| Crystal | Symmetry | Method | Result |
|---|---|---|---|
| CaCI | C2/m | HSE06 | calculated band gap 3.16 eV |
| monoclinic Bi2O(SO4) | C2/m | r2SCAN+rVV10 | volume 16.3 Å³/atom |
| orthorhombic Zr2VCrAs2 | Pmc2_1 | r2SCAN | net moment 0.15 μB/atom |
| Ni3GeS5 | Cmcm | r2SCAN+rVV10 | energy of formation -0.21 eV/atom |